Computed values

Q: What does PBE+D3(BJ) give for a freestanding sheet of BiSbSeTe₂ [R3m, no. 160] (layer count 1)?
A: The mean distance to the nearest neighbour is 3.005 Å, the height between the outermost atoms is 7.177 Å and the lattice constant a is 4.210 Å.

Task: estimate the r2SCAN result for the (112̄0) surface of SnPbSTe [R3m, no. 160] (film thickness 8.8 Å).
Answer: electron affinity 3.57 eV

Task: estimate the LDA result for the (110) surface of ordered Hf₀.₅Zr₀.₅C [P4/mmm, no. 123] (film thickness 7.0 Å).
Answer: density of states within about 0.2 eV of the Fermi level 0.207 states/eV per atom

Task: estimate the SevenNet-l3i5 (machine-learned potential) result for P substituting for O (site 3 of 3) in GeSn3O8 [Immm] (1 in 16).
Answer: substitution energy 5.06 eV

Task: estimate the PBEsol result for ordered Ge₁.₅SnSi₀.₅N₄ [Pm, no. 6].
Answer: lattice constant a 8.171 Å, lattice constant b 3.154 Å and lattice constant c 8.252 Å

Q: What does vdW-DF-C09 give for a freestanding sheet of gallium(II) sulfide [R3̄m, no. 166] (2 ML)?
A: The cleavage energy is 0.40 J/m2.

Task: estimate the r2SCAN result for an Ir-for-Ru substitution (IrRu) in Ru₂CrLi [Fm3̄m, no. 225] (1 out of 16).
Answer: density of states within about 0.4 eV of the Fermi level 0.676 states/eV per atom

Task: estimate the PBEsol result for the (112̄0) surface of ordered Hg₀.₅Zn₀.₅Se [P3m1, no. 156] (film thickness 6.2 Å).
Answer: electron affinity 4.22 eV

Q: What does PBE+D3(BJ) give for Sb4As3Br3 [C2/m]?
A: The density of states within about 0.2 eV of the Fermi level is 0.147 states/eV per atom.

Q: What does LDA give for Ag2InGaTe4 [I-4]?
A: The bulk modulus is 56 GPa.

Q: What does PBEsol give for a Ga-for-Sn substitution (GaSn) (12-fold site) in Sn₂Cd₃Ag₃ [Pmm2, no. 25] (25% Ga doping)?
A: The lattice constant b is 6.021 Å, the mean distance from the doped site to its 12 nearest neighbours is 3.013 Å and the change in volume per atom is -3.497 %.

Q: What does PET-OMAD-S (machine-learned potential) give for the (110) surface of magnesium oxide (film thickness 15.0 Å)?
A: The surface energy is 2.30 J/m2.
Experiment gives MgO (Fm-3m) a surface energy of 1.2 J/m² (298 K).

Task: estimate the PBE result for Ni₂LaGe₂ [I4/mmm, no. 139] (remark: doubtful: it includes the strain energy of another functional's geometry).
Answer: energy of formation -0.68 eV/atom

Task: estimate the AM05 result for Zn₁₇Lu₂ [R3̄m, no. 166].
Answer: computed band gap 0.00 eV

Task: estimate the PBE+D3(BJ) result for the (10-11) surface of GaAlO3 [R-3] (8.1 Å film).
Answer: electron affinity 4.61 eV

Task: estimate the BLYP result for the (100) surface of IrWO₄ [Cmmm, no. 65] (film thickness 6.6 Å).
Answer: density of states within about 0.2 eV of the Fermi level 0.544 states/eV per atom